First-principles data

AM05 gives SnSiGe8C2 (space group Cm) a cell volume per atom of 19.9 A^3/atom.